amorphous In-Ga-O with In:Ga = 1:1, O atom (neighbours In at 2.06 Å (which has 5 O), In at 2.10 Å (5 O), In at 2.17 Å (5 O); 2.94 Å from the defect) at interstitial H (charge -1; as H on metal; nearest metals In at 1.8 Å, In at 2.0 Å, Ga at 3.1 Å, Ga at 3.5 Å and Ga at 3.7 Å); LAK on r2SCAN geometries (remark: such values missed their lab check; a learned potential made the glass; usually not the lowest form at this charge); NQCC C_Q for ¹⁷O: 3.53 MHz; EFG asymmetry parameter η: 0.65
amorphous In-Zn-O with In:Zn = 1:1, O atom (bonded to 1 In and 3 Zn at 1.97 to 2.23 Å), defect-free, quenched sample 5; DFT (r2SCAN) (remark: such values missed their lab check; a learned potential made the glass); NQCC C_Q for ¹⁷O: -1.77 MHz; EFG asymmetry parameter η: 0.48
amorphous In-Ga-Zn-O (In:Ga:Zn = 1:4:1), O atom (bonded to 3 Ga; 3.87 Å from the defect) at interstitial H (charge -1; as a hydroxyl; nearest metals Ga at 2.3 Å, Ga at 2.5 Å, Ga at 2.5 Å, Ga at 2.6 Å and Ga at 2.7 Å); DFT (r2SCAN) (remark: such values missed their lab check; a learned potential made the glass; it may ionize in a larger cell; metals trap two of the electrons, and in HSE06 such forms are almost never as stable as charge +1); NQCC C_Q for ¹⁷O: 5.28 MHz; EFG asymmetry parameter η: 0.24
amorphous In-Ga-Zn-O (In:Ga:Zn = 5:1:6), O atom (bonded to 3 In and 1 Zn; 3.49 Å from the defect) at interstitial H (charge -1; as a hydroxyl; nearest metals Zn at 2.2 Å, Zn at 2.4 Å, In at 2.5 Å, Zn at 2.7 Å and In at 2.7 Å); LAK on r2SCAN geometries (remark: such values missed their lab check; a learned potential made the glass; it may ionize in a larger cell; metals trap two of the electrons, and in HSE06 such forms are almost never as stable as charge +1); NQCC C_Q for ¹⁷O: -3.17 MHz